## ordered Sn0.5Ge0.125Si0.375 (space group P1), neutral Ge vacancy defect, 32-atom cell, from the pure elements
MACE-MPA-0 (machine-learned potential) results
E_form: 0.6 eV

## Ca3Al2Si2 (space group C2/m), Zn-for-Al substitution, 1 in 10
HSE06 results
substitution energy: 0.0 eV

## Sr5Ga2Bi (space group Fmmm), Si-for-Ga substitution, 1 in 8
HISS results
DOS near EF (about ±0.4 eV): 0.635 states/eV per atom

## La4RuAu (space group C2/c), (1 1 0) surface, 13.9 Å film
r²SCAN+SOC results
calculated band-gap energy: 0.0 eV

## K2HOBr (space group P2_1/m), (0 1 0) surface, 4.2 Å film
r2SCAN results
calculated Eg^dir: 3.991 eV

## Ta3Mn (space group P4/mmm), (1 1 0) surface, 4.4 Å film
r2SCAN results
DOS near EF (about ±0.2 eV): 0.984 states/eV per atom

## ordered Mg0.25Zn0.75S (space group P3m1), neutral S vacancy defect (site 8 of 8), 48-atom cell, from the pure elements
PBEsol results
E_form: 3.8 eV

## Ti5WZn2 (space group I4/mmm), Zr substituting for Ti (next to 8 Ti, 2 W and 4 Zn), 1 in 20
r2SCAN results
DOS near EF (about ±0.4 eV): 1.202 states/eV per atom